We ran DFT-PBEsol on BiGaO<sub>2</sub>S (space group P4mm) and found that its lattice constant a is 3.776 Å, its lattice constant c is 5.606 Å, its density is 7.122 g/cm³ and its mean distance to the nearest neighbour is 2.120 Å. We ran DFT-r2SCAN on ScAu<sub>3</sub>O<sub>6</sub> (space group P-1) (remark: doubtful: two programs disagree under PBEsol) and found that its lattice constant a is 4.366 Å and its mean distance to the nearest neighbour is 1.994 Å. We ran DFT-r2SCAN on IrAl<sub>8</sub> (space group I4/mmm) and found that its lattice constant a is 8.360 Å, its lattice constant c is 3.919 Å, its density is 4.947 g/cm³, its mean distance to the nearest neighbour is 2.707 Å, its shortest distance from Al to its first shell of neighbours is 2.685 Å and its longest distance from Al to its first shell of neighbours is 2.909 Å. We ran DFT-PBEsol on VMnFeAl (space group F-43m) and found that its lattice constant a is 5.686 Å, its density is 6.817 g/cm³ and its mean distance to the nearest neighbour is 2.462 Å. We ran DFT-r2SCAN on Ru<sub>2</sub>BiO<sub>6</sub> (space group P-31m) and found that its lattice constant a is 5.244 Å, its lattice constant c is 4.752 Å, its density is 7.440 g/cm³, its mean distance to the nearest neighbour is 2.002 Å, its shortest distance from O to its first shell of neighbours is 1.957 Å and its longest distance from O to its first shell of neighbours is 1.957 Å. We ran DFT-r2SCAN on NiAu8 (space group I4/mmm) and found that its lattice constant a is 8.681 Å, its lattice constant c is 4.019 Å, its density is 17.92 g/cm³, its mean distance to the nearest neighbour is 2.821 Å, its shortest distance from Au to its first shell of neighbours is 2.797 Å and its longest distance from Au to its first shell of neighbours is 2.983 Å. We ran r2SCAN+rVV10 on Ti4MoWSe2Te10 (space group Cm) and found that its lattice constant a is 13.88 Å, its lattice constant b is 10.91 Å, its lattice constant c is 6.286 Å, its density is 6.740 g/cm³, its mean distance to the nearest neighbour is 2.652 Å and its β of the conventional cell is 99.48 °. We ran DFT-r2SCAN on MgPb<sub>3</sub>S<sub>2</sub>Se<sub>2</sub> (space group R-3m) and found that its lattice constant a is 4.142 Å, its lattice constant c is 41.52 Å, its density is 7.008 g/cm³ and its mean distance to the nearest neighbour is 2.920 Å.